Simulation summary

hybrid DFT (HSE06) predicts that Rh on Zr's site in monoclinic ZrO2 (space group P21/c) (charge 0, spin 1/2, about C1 symmetry, nucleus: Zr with 7 O at 2.06 to 2.28 Å, 3.41 Å from the atom with the most spin) (remark: hardly checked against measurements for such a metal; the isotropic part is numerically unsure by about 3 MHz; the isotropic part lacks core polarization) has an A(⁹¹Zr) principal value (smallest in magnitude) of -4.59 MHz, an intermediate-magnitude principal value of the ⁹¹Zr hyperfine tensor of -4.93 MHz and an A(⁹¹Zr) principal value (largest in magnitude) of -7.28 MHz.
DFT (r2SCAN) gives a Ga atom (bonded to 4 O; 3.96 Å from the defect) at an O vacancy holding one H (charge +1; as H on metal; the missing O was bonded to 1 In, 1 Ga and 2 Zn; nearest metals In at 2.0 Å, Zn at 2.1 Å, Zn at 2.3 Å, Ga at 2.5 Å and In at 3.6 Å) in amorphous 3:2:1 indium-gallium-zinc oxide (remark: such values missed their lab check; a learned potential made the glass; includes a lasting rearrangement of the glass) a ⁷¹Ga QCC (C_Q) of -15.3 MHz and an electric field gradient asymmetry parameter of 0.76.
RPBE//r2SCAN+rVV10 predicts that the reaction O-Zr(MeCp)2(OMe)* + NH3 → O-Zr(MeCp)2(NH2)* + MeOH (co-reactant's ligand exchange; following O-H* + Zr(MeCp)2Me(OMe) → O-Zr(MeCp)2(OMe)* + CH4; the grafted Zr is bonded to one O of the surface) on hydroxylated α-cristobalite SiO2(101) (single silanols, 4.9 OH/nm²) (1.63 nm² cell) (remark: not checked against measurements) has an adsorption energy E_ads of the reactant (negative = exothermic) of -0.19 eV, an overall reaction energy ΔE (isolated reactants → isolated products) of 0.53 eV, a relative energy of the adsorbed product state before desorption (separated reactants = 0) of 0.19 eV and an energy cost of releasing the product molecule from the surface into the gas phase of 0.34 eV.
DD-PBE0 on HSE06 geometries predicts that La_Hf in monoclinic hafnium(IV) oxide (charge +2, spin 3/2, about C1 symmetry, nucleus: Hf with 7 O at 2.00 to 2.31 Å, 7.45 Å from the atom with the most spin) (remark: a lower, rearranged state exists; the isotropic part lacks core polarization) has a ¹⁷⁷Hf Fermi contact hyperfine interaction of -7.65 MHz and a dipolar ¹⁷⁷Hf hyperfine coupling constant T (A∥ = a_iso + 2T) of 0.40 MHz.
DFT (PBEsol) predicts that the Pd atom at the [1-100]-axis symmetric tilt grain boundary on the (11-21) plane of hcp Ru (one solute atom per 0.84 nm²) (remark: only its sign in r2SCAN was checked against measurements) has a Rice-Wang strengthening energy per solute atom (positive = strengthening, negative = embrittling), solute in its most stable site on either fracture surface of -1.10 eV.
HSE06 on r2SCAN geometries gives an O atom (bonded to 3 Ga; 3.28 Å from the defect) at interstitial H (charge -1; as a hydroxyl; nearest metals Ga at 2.3 Å, Ga at 2.6 Å, In at 2.7 Å, Ga at 2.8 Å and Ga at 3.1 Å) in a-InGaO (In:Ga = 1:5) (remark: such values missed their lab check; a learned potential made the glass; metals trap two of the electrons, and in HSE06 such forms are almost never as stable as charge +1) a nuclear quadrupole coupling constant C_Q of ¹⁷O of 4.93 MHz.
optB88-vdW//rev-vdW-DF2 predicts that CH3CH/Rh(100) (remark: the same calculation in rev-vdW-DF2 missed its lab check) has a reaction energy of formation from gaseous CH4 and gaseous H2 of 1.12 eV.
hybrid DFT (HSE06) predicts that the Ga_Mg-Na_Mg associate in MgO (magnesium monoxide) (charge -1, spin 1/2, about C2v symmetry, nucleus: O with 4 Mg at 2.02 to 2.12 Å, 1 Ga at 2.09 Å and 1 Na at 2.23 Å, 2.09 Å from the atom with the most spin, mean of 2 alike) (remark: this charge is never the stable one) has a local p-channel spin population (PAW-sphere projection) of 0.050 electrons.
hybrid DFT (HSE06) predicts that interstitial Fe in diamond-cubic Ge (space group Fd-3m) (at the measured lattice, charge +1, spin 3/2, about C3v symmetry, nucleus: Ge with 4 Ge at 2.44 to 2.45 Å, 4.75 Å from the atom with the most spin, mean of 3 alike) (remark: the isotropic part lacks core polarization) has a ⁷³Ge Fermi contact hyperfine interaction of -1.46 MHz and an anisotropic ⁷³Ge hyperfine coupling constant b (A∥ = a + 2b) of -0.14 MHz.
DD-r2SCAN predicts that C on Si's site next to Hf on Si's site in β-Si3N4 (space group P63/m) (net spin 1 μB at charge -1 and 0 μB at charge -2) (remark: it has rearranged away from the named sites; the carrier changes its orbital on the way; one vibration describes it poorly; such barriers missed their lab check, and real ones can be far lower) has a height of the crossing point above the initial-state minimum in the configuration coordinate diagram, electron capture at q = -1 of 0.31 eV, a ΔE_b for e⁻ capture (Marcus), initial charge state -1 of 0.00 eV and a Marcus-theory energy barrier to hole capture, initial charge -2 of 0.39 eV.
r2SCAN molecular dynamics gives the recoil ejection of H from the surface of clean Si(100)-p(2×2) (buckled dimers) + 5.1 HCl/nm² (kick along the outward normal to the H atom, which has 1 H-Si bond to the surface and lies 0.81 Å below the highest atom, 1.18 nm² cell at 0 K, one trajectory after a recoil of 3.906 eV) a hydrogen height increase Δh at 83.64 fs of 3.52 Å.
PBE0-D3(BJ)//ωB97X-D3(BJ) predicts that the gas-phase dissociative electron attachment e⁻ + La(OH)(OEt)2 → La(OEt)2⁻ + OH (remark: not checked against measurements) has a thermodynamic threshold (T = 0 K) of 4.40 eV.